formula & space group & system & theory & remark & result \\
\hline
alpha-Al2O3 & R-3c & Zn on Al's site next to Zn on Al's site, charge 0, spin 1, about Ci symmetry, nucleus: Zn with 6 O at 1.91 to 2.16 Å, part of the defect, 1.98 Å from the atom with the most spin, mean of 2 alike & r2SCAN on HSE06 geometries & HSE06, which gave the structure, may spread the hole too far & spin-up minus spin-down electron count in the atom's Voronoi cell 0.111 electrons \\
C-type yttrium oxide & - & substitutional Zr impurity at the Y site (Zr_{Y}), on Y bonded to 6 O at 2.28 Å on average, magnetization 1 μB per cell at charge 0 and 0 μB per cell at charge -1, not the lowest-energy form at charge 0 & HSE06 & - & mass-weighted atomic displacement between the relaxed 0 and -1 charge states 3.21 amu^½ Å; largest shift in atomic position between the relaxed 0 and -1 charge states 0.30 Å \\
baddeleyite (zirconia) & - & substitutional Cl impurity at the O site next to a substitutional Mg impurity at the Zr site (Cl_{O}–Mg_{Zr}), charge -2, spin 1/2, on the O site with 3 Zr at a mean 2.09 Å, about C1 symmetry, nucleus: Zr with 6 O at 2.12 to 2.29 Å and 1 Cl at 2.48 Å, with the most spin & r2SCAN on HSE06 geometries & not checked against measurements & ⁹¹Zr quadrupole coupling constant C_Q -16.0 MHz \\
gas-phase ligand-exchange reaction VOCl3 + SiH(CH3)3 → VH(O)Cl2 + SiCl(CH3)3 & - & - & ωB97X-D3(BJ) & - & length of the reacting V–Cl bond in the first reactant 2.12 Å; Mayer bond order of the first reactant's reacting vanadium–chlorine bond 1.12; Hirshfeld partial charge on the V atom of the first reactant 0.45 e; reacting Si-H bond distance in reactant 2 1.49 Å; Mayer bond order in reactant 2 of the Si–H bond involved in the reaction 0.94; Hirshfeld charge on Si in the second reactant 0.36 e \\
ferroelectric lithium niobate & - & substitutional Re impurity at the Nb site (Re_{Nb}) & r2SCAN & this charge state isn't settled & shortest Re–O bond length, q = -4 1.97 Å; off-center displacement of Re (charge state -4) 0.18 Å \\
rs-Al0.67Sc0.33N with 2.08 cation% Mg and 2.08 cation% Si & - & 0 GPa, Al30Sc16SiMgN48 quasirandom supercell, single configuration & r2SCAN+rVV10 & - & V/N_cation 18.71 Å³ \\
wurtzite-phase Al0.86B0.14N (0001) layer between two grounded Nb-terminated NbN (111) contacts & - & 8-cation-layer film, minority cations ordered in zigzag chains, rocksalt NbN electrodes strained to the film lattice, monodomain & HSE06 band edges on the r2SCAN+rVV10 line-up & this method missed its lab check; an electrode reconstructed; an interface reacted & electron barrier height for polarization directed away from the interface 2.14 eV; E_C − E_F at the interface that the polarisation points towards 2.58 eV; Φ_p (P pointing away from the interface) 3.75 eV; hole injection barrier at the electrode to which the polarization points 3.31 eV \\
electron-impact cracking of MoCl5(OH) gas to MoCl4(OH)⁺ + Cl + 2e⁻ & - & - & CCSD(T)//ωB97X-D3(BJ) & not checked against measurements; some of this molecule's thresholds have a large triples correction & thermochemical reaction threshold ΔE(0 K) 10.25 eV \\